First-principles data

1. hexagonal ZrSiC₂ (P6₃mc): DFT-PBEsol calculated E_g 0.78 eV
2. Cs3H2F (Fmmm): DFT-HSE06 calculated E_g 3.65 eV
3. monoclinic C₂H₁₂F₆N₆Ti (C2/m), +2.4% (001) biaxial strain: GW (G0W0 from r2SCAN) calculated E_g 7.34 eV
4. triclinic ordered Sr₀.₅Ca₀.₅Mg₂Al₂N₄ (P1), +1.5% (001) biaxial strain: r2SCANh calculated E_g 3.53 eV
5. orthorhombic ordered AlP₀.₅As₀.₅ (Pmn2₁), -2.4% [010] uniaxial strain: DD-r2SCANH calculated E_g 2.38 eV
6. HfCo6Ge6 (P6/mmm): DFT-HSE06 calculated E_g 0.00 eV
7. Rb2CdSnTe4 (I-42m): DFT-HSE06 calculated E_g 1.68 eV
8. orthorhombic Ti₃Ru₃IrPt₂Sn₃ (Imm2): DFT-HSE06 calculated E_g 0.00 eV
9. trigonal calcium magnesium copper phosphide CaMgCu₂P₂ (P3̄m1): DFT (LDA) calculated E_g 0.00 eV
10. monoclinic C₄O₂S₄ (P2₁/c), under 0.5 GPa: HSE06+D3 calculated E_g 3.53 eV
11. trigonal InCu₅ intermetallic (P3̄m1): DFT-PBEsol calculated E_g 0.00 eV
12. trigonal tungsten ruthenium cobalt silicide W₂RuCo₂Si₄ (P3m1): DFT (LDA) calculated E_g 0.19 eV
13. cubic MoCo₄Pt intermetallic (F4̄3m): DFT-r2SCAN (remark: doubtful) calculated E_g 0.00 eV
14. orthorhombic C₇H₁₃Cl₂N (P2₁2₁2₁), under 0.5 GPa: HISS calculated E_g 7.20 eV
15. triclinic C₁₄H₁₂N₂O₄ (P1̄): RS-DDH calculated E_g 5.38 eV
16. NaHg2GaO4 (I-42m): DFT-PBEsol (remark: doubtful: the gap is so narrow that the bands may be crossed or inverted) calculated E_g 0.04 eV
17. ScAgSe2 (P3m1): DFT-HSE06 calculated E_g 2.10 eV
18. orthorhombic HfIrAg intermetallic (Cmcm): HISS calculated E_g 0.00 eV
19. rhombohedral Sc₄SeTe₂ (R3̄m): DFT-PBEsol calculated E_g 0.00 eV
20. rhombohedral hafnium lead carbide Hf₂Pb₂C (R3̄m): DFT-HSE06 calculated E_g 0.00 eV
21. vacancy-ordered double perovskite rubidium hexachloroplatinate: evGW0@r2SCAN calculated E_g 4.81 eV
22. Sr4Ti4O11 (Amm2): DFT-r2SCAN calculated E_g 0.00 eV
23. tetragonal Y₅LiIn₄ intermetallic (P4/mmm), under 2 GPa: rMS-RPBEl calculated E_g 0.00 eV
24. rhombohedral magnesium chromium vanadium telluride MgCr₃VTe₈ (R3m): HSE12 calculated E_g 0.00 eV